{"compound": "amorphous phase of In-Ga-Zn-O with 4:1:1 cation stoichiometry", "system": "O atom (neighbours Ga at 1.89 Å (which has 4 O), Zn at 2.08 Å (4 O), In at 2.14 Å (6 O), In at 2.40 Å (6 O)), sample 3, generated by quenching, no defect introduced", "method": "r²SCAN", "remark": "not checked against measurements; a learned potential made the glass", "initial-state ΔBE(O 1s) vs. the O mean in the defect-free film [eV]": 0.90}
{"compound": "Au substituting for Si at the Σ7 (321)[-111] symmetric tilt grain boundary in diamond-cubic Si", "system": "charge state 0, one solute atom per 1.66 nm²", "method": "GGA-PBEsol", "remark": "not checked against measurements", "segregation energy at the preferred site with respect to the substitutional position in bulk Si (negative = exothermic) [eV]": -0.95}
{"compound": "cubic InP", "space_group": "#216", "system": "nickel substituting for indium", "method": "DD-RSH-CAM", "remark": "a further charge may be stable; this method missed its lab check", "highest stable defect charge state [e]": 0.00, "lowest charge state that is stable [e]": -1}
{"compound": "reaction Hacac* → acac* + H* on Al-terminated θ-CuAl2(001)", "system": "Hacac: acetylacetone (enol), acac: acetylacetonate", "method": "rev-vdW-DF2", "remark": "this method missed its lab check", "activation barrier relative to the adsorbed reactant [eV]": 0.26, "E_TS − E(gas-phase reactant) [eV]": -1.74}
{"compound": "bilayer of α-In2Se3-type Ga2Se3 (fourfold side down) on α-In2Se3-type Ga2Se3 (fourfold side up) with its upper layer shifted 5/12 of the cell's long diagonal from AcBbA AcCbA stacking", "system": "sites lettered from the bottom, anions in capitals, AcBbA BaAcB is at 1/3", "method": "r2SCAN+rVV10", "remark": "not checked against measurements", "energy relative to AcBbA BaAcB stacking [meV per unit cell]": 7.25, "interlayer distance between facing atomic planes [Å]": 3.371}
{"compound": "wurtzite AlN with Zn on 8.33% of the cation sites and Zr on 8.33% of the cation sites", "system": "(0001) film at -1% biaxial strain, one quasi-random Al40Zn4Zr4N48 cell", "method": "GGA-PBEsol", "remark": "not checked against measurements", "√(C_33^D/ρ) [km s⁻¹]": 9.54}
{"compound": "wurtzite GaN", "space_group": "#186", "system": "fluorine substituting for nitrogen paired with fluorine substituting for nitrogen, most stable configuration of each charge state", "method": "DD-r2SCAN", "remark": "not checked against measurements", "defect relaxation volume in charge state +2 at E_F = E_VBM [Å3]": 10.7, "relaxation volume ΔV_rel of the +2 charge state, Fermi energy at the conduction band edge [Å3]": 22.8, "sensitivity of the defect formation energy to biaxial tensile strain in the (001) plane, charge state +2, electron chemical potential at the VBM [meV/%]": -298, "strain derivative of the defect formation energy for uniaxial stress along [100] (tensile strain positive), charge state +2, E_F at the VBM, minimum over defect orientations [meV/%]": -187, "upper limit over orientations of the formation energy vs. tensile strain slope, uniaxial stress along [100], charge +2, Fermi energy at the valence band edge [meV/%]": -53}
{"compound": "amorphous SiO2 with 4.1 OH per nm²", "system": "etch step (*O)3SiF + HF(g) + H2O(g) → (*O)2SiF2 + *OH + H2O(g) (HF breaking the Si-O back bond, with H2O as the proton's relay), at a site where one Si atom starts bonded to F at 1.58, O at 1.60, O at 1.61, O at 1.63 Å, 1.45 nm² cell", "method": "r2SCAN+rVV10", "remark": "one patch of a glass that a learned potential made; one site of one small amorphous model; the reference surface relaxed to a lower form; the surface is metastable, as it has a lower form", "difference in zero-point energy between the transition state and the adsorbed state (TS minus adsorbed) [eV]": -0.01, "ΔZPE of the transition state relative to the separated reactants [eV]": 0.16, "ΔZPE of co-adsorption of both reactants, pre-reaction [eV]": 0.17, "change in zero-point energy from the separated reactants to the separated products [eV]": 0.09}